Computed values

We ran r2SCAN with HSE06 band edges on a Sc_Te center in Sc6TeO12 (space group R-3) (at the chemical potential limit most favorable to the defect) and found that its formation energy (E_F = E_g/2) is 1.47 eV.

We ran DFT (r2SCAN) on SnHfO4 (space group I-4m2) (remark: signs depend on the cell's orientation) and found that its SHG coefficient d31 is -0.12 pm/V.

We ran hybrid DFT (HSE06) on a Vac_As center in In4CdAs4Se (space group R3m) (Wyckoff position 3a (0, 0, 0.05)) (remark: further charges may be stable) and found that its (3+/+) transition level above the valence band is 0.21 eV, its (3+/+) transition level below the conduction band is 0.23 eV, its (+/0) donor level above the valence band is 0.43 eV and its (+/0) donor level below the conduction band is 0.00 eV.

We ran DFT (r2SCAN) on MoFeN2 (space group P63/mmc) and found that its plasma frequency ω_p is 2.35 eV, its root-mean-square Fermi velocity is 3.22 ×10⁵ m/s, its product of electrical resistivity ρ and carrier mean free path λ is 30.7 ×10⁻¹⁶ Ω m², its lowest plasma frequency ω_p is 0.68 eV, its maximum Drude plasma frequency is 2.84 eV and its ρλ product along the best axis is 21.1 ×10⁻¹⁶ Ω m².

We ran DFT (r2SCAN) on BaPdAl (space group P213) and found that its lowest plasmon energy ħω_pl is 8.61 eV.

We ran DFT (r2SCAN) on Zn2Ti3Sc2 (space group R3m) and found that its Curie–Weiss temperature is 24 K.

We ran DFT (r2SCAN) on Al4IrNiY2 (space group Amm2) and found that its abs(C_Q) for Ir is 37.1 MHz and its highest zero-field quadrupole resonance frequency of the Ir nuclei is 20.4 MHz.

We ran DFT (r2SCAN) on the Mössbauer signal from 193Ir nuclei in Zn2IrSc8 (space group C2/m) and found that its iridium quadrupole splitting Δ is -3.05 mm/s, its main component V_zz of the EFG tensor at Ir is -19.6 ×10²¹ V/m² and its EFG asymmetry (Ir) is 0.26.